compound	space group	system	functional	surface energy [J/m2]
NiAs-type VTe	P63/mmc	(21-30) surface	r²SCAN+rVV10	1.31
BaLa2MnO5	I4/mcm	(101) surface	r²SCAN+U	1.06
Zr-Cu-Al compound Zr4CuAl7	#164	(20-21)-oriented surface	DFT-r2SCAN	1.81
francium strontium tantalum oxide Fr2Sr2Ta3O10	#139	(001)-oriented surface	r²SCAN+rVV10	0.08